{"compound": "Ba2ErCl7", "space_group": "#14", "system": "(102) surface, outermost layer 2 Cl, subsurface Cl, from the bulk band edges", "method": "HSE06", "remark": "4f levels left out", "CBM depth below vacuum [eV]": 1.90}
{"compound": "rubidium cadmium bromide", "space_group": "#62", "system": "(011) surface, outermost layer Br, subsurface Cd, from the bulk band edges", "method": "r2SCAN+rVV10", "CBM depth below vacuum [eV]": 3.49}
{"compound": "Y2HfO5", "space_group": "#63", "system": "(001) surface, outermost layer Y, subsurface O, from the bulk band edges", "method": "r2SCAN", "CBM depth below vacuum [eV]": -0.23}
{"compound": "manganese selenite", "space_group": "#14", "system": "(001) surface, outermost layer MnO, subsurface O, from the bulk band edges", "method": "HSE06", "CBM depth below vacuum [eV]": 1.79}
{"compound": "Ga3AlSb4", "space_group": "#215", "system": "(210) surface, outermost layer half a plane of Sb, subsurface GaAl, from the bulk band edges", "method": "r2SCAN+rVV10", "CBM depth below vacuum [eV]": 3.90}
{"compound": "Mn4B2S6O25", "space_group": "#147", "system": "(10-11) surface, outermost layer O (out of MnO3), subsurface half a plane of O, S, MnO2 (out of MnO3) and O, from the bulk band edges", "method": "r2SCAN+U", "CBM depth below vacuum [eV]": 2.61}
{"compound": "Ba3Hf2S7", "space_group": "#139", "system": "(100) surface, outermost layer Ba3Hf2S7, subsurface Ba3Hf2S7, from the bulk band edges", "method": "HSE06", "CBM depth below vacuum [eV]": 3.80}
{"compound": "strontium hexafluorozirconate", "space_group": "#67", "system": "(111) surface, outermost layer F (out of SrF), subsurface F, F, Sr (out of SrF) and ZrF, from the bulk band edges", "method": "HSE06", "CBM depth below vacuum [eV]": 2.00}
{"compound": "SmFe3(BO3)4", "space_group": "R32", "system": "(11-23) surface, ending in half a plane of O over half a plane of Fe, B, 2 O, half a plane of O, O, half a plane of B, Fe, 2 O, 2 O, B (out of BO) and 2 Fe, from the bulk band edges", "method": "r2SCAN+U", "remark": "4f levels left out", "CBM depth below vacuum [eV]": 4.46}
{"compound": "Li4Sr3Si2N6", "space_group": "#12", "system": "(001) surface, outermost layer half a plane of Sr, subsurface 2 Li, from the bulk band edges", "method": "r2SCAN", "CBM depth below vacuum [eV]": -0.47}
{"compound": "Ca3C3Cl2", "space_group": "#63", "system": "(100) surface, outermost layer Ca3C3Cl2, subsurface Ca3C3Cl2, from the bulk band edges", "method": "r2SCAN", "CBM depth below vacuum [eV]": 2.39}
{"compound": "Na2GeTeO6", "space_group": "P-31c", "system": "(0001) surface, ending in Na over 3 O, from the bulk band edges", "method": "HSE06", "CBM depth below vacuum [eV]": 1.14}